{"compound": "hexagonal lithium iodide", "method": "r2SCAN meta-GGA", "energy of the rocksalt phase relative to this phase [meV atom⁻¹]": 23}
{"compound": "tetragonal magnesium telluride", "space_group": "P4/nmm, tetragonal", "method": "r2SCAN+rVV10", "energy of the rocksalt phase relative to this phase [meV atom⁻¹]": -60}